First-principles data

Q: What does r2SCAN meta-GGA give for the (10-10) surface plane of Mg13In3 in P-6m2, #187?
A: The surface energy γ is 0.7 J m-2.

Q: What does r2SCAN meta-GGA give for the (001) surface plane of CdZnSe2 in P-4m2, #115?
A: The surface energy γ is 0.5 J m-2.

Task: estimate the r2SCAN meta-GGA result for the (100) surface of CaAg2Ga in Pnma.
Answer: surface energy γ 0.9 J m-2

Task: estimate the GGA-PBEsol result for the (02-21) surface plane of Ni2Ga2Ge in P-3m1, #164 (non-spin-polarized).
Answer: surface energy γ 1.2 J m-2

Q: What does r2SCAN meta-GGA give for the (0001) surface of Hf5CuPb3 in P63/mcm?
A: The surface energy γ is 1.4 J m-2.

Task: estimate the r2SCAN+rVV10 result for the (0001) surface plane of NaIrSe2 in P-3m1, #164 (remark: may be polar).
Answer: surface energy γ 1.1 J m-2

Q: What does GGA-PBEsol give for the (311) surface plane of Sc2OsRh in Fm-3m, #225?
A: The surface energy γ is 2.4 J m-2.

Task: estimate the r2SCAN meta-GGA result for the (0001) surface plane of NdCu3S3 in P-31m, #162.
Answer: surface energy γ 0.4 J m-2

Q: What does r2SCAN meta-GGA give for the (001) surface plane of Ti4C3 in C2/m, #12?
A: The surface energy γ is 2.4 J m-2.

Task: estimate the r2SCAN meta-GGA result for the (102) surface plane of Ca3NiPd in P2_1/m, #11 (non-spin-polarized).
Answer: surface energy γ 0.7 J m-2

Task: estimate the r2SCAN meta-GGA result for the (100) surface of Ag2InGaTe4 in I-4 (remark: perhaps lowered by a distortion).
Answer: surface energy γ 0.5 J m-2

Task: estimate the r2SCAN meta-GGA result for the (213) surface plane of SrSm2FeSe5 in I4/mcm, #140.
Answer: surface energy γ 0.5 J m-2

Q: What does r2SCAN meta-GGA give for the (131) surface plane of NbGaSi in Cmcm, #63?
A: The surface energy γ is 1.8 J m-2.

Q: What does r2SCAN meta-GGA give for the (001) surface plane of Y2IrGe2 in C2/m, #12?
A: The surface energy γ is 1.1 J m-2.

Q: What does r2SCAN meta-GGA give for the (10-11) surface plane of Sc3InN2 in P6_3/mmc, #194?
A: The surface energy γ is 1.5 J m-2.

Q: What does r2SCAN meta-GGA give for the (001) surface plane of Ti3RhN in Cmcm, #63?
A: The surface energy γ is 2.3 J m-2.

Task: estimate the r2SCAN meta-GGA result for the (110) surface of Sc6IrAg5 in Cmmm.
Answer: surface energy γ 1.3 J m-2

Q: What does r2SCAN meta-GGA give for the (211) surface plane of Ti2TaSi2 in P4/mbm, #127?
A: The surface energy γ is 2.3 J m-2.

Task: estimate the GGA-PBEsol result for the (010) surface plane of Zn3Bi4Sb2 in P-1, #2.
Answer: surface energy γ 0.3 J m-2

Q: What does r2SCAN meta-GGA give for the (113) surface plane of Ti4V3Mn5 in Amm2, #38?
A: The surface energy γ is 2.4 J m-2.

Q: What does r2SCAN+rVV10 give for the (100) surface plane of Zn5Te4S in Imm2, #44?
A: The surface energy γ is 0.4 J m-2.

Q: What does r2SCAN meta-GGA give for the (001) surface plane of Ni7PdSi8 in P-1, #2 (non-spin-polarized)?
A: The surface energy γ is 1.8 J m-2.

Q: What does r2SCAN+U+rVV10 give for the (11-1) surface plane of LaNi4Sb3O12 in P1, #1?
A: The surface energy γ is 1.4 J m-2.

Q: What does r2SCAN meta-GGA give for the (10-2) surface plane of NaBa4B10O18ClF2 in P2_1/c, #14?
A: The surface energy γ is 0.6 J m-2.

Task: estimate the r2SCAN+rVV10 result for the (101) surface of defect chalcopyrite CdGa2S4 in I-4 (remark: may be polar).
Answer: surface energy γ 0.7 J m-2

Q: What does r2SCAN meta-GGA give for the (021) surface of Sc3Co in Cmcm (no spin)?
A: The surface energy γ is 1.2 J m-2.

Q: What does r2SCAN+rVV10 give for the (110) surface plane of A15 Nb3Al?
A: The surface energy γ is 2.7 J m-2.

Task: estimate the r2SCAN+D4 result for the (211) surface of Y3ZnC3 in P4/mmm.
Answer: surface energy γ 1.2 J m-2

Q: What does r2SCAN meta-GGA give for the (10-11) surface plane of Hf3AlC2 MAX phase in P6_3/mmc, #194?
A: The surface energy γ is 2.3 J m-2.

Task: estimate the r2SCAN meta-GGA result for the (101) surface of Pt3Ga in P4/mbm.
Answer: surface energy γ 1.6 J m-2

Q: What does r2SCAN meta-GGA give for the (010) surface plane of Er3OS2F3 in Cc, #9?
A: The surface energy γ is 0.5 J m-2.

Q: What does r2SCAN+rVV10 give for the (0001) surface plane of RbYTe2 in P6_3/mmc, #194?
A: The surface energy γ is 0.5 J m-2.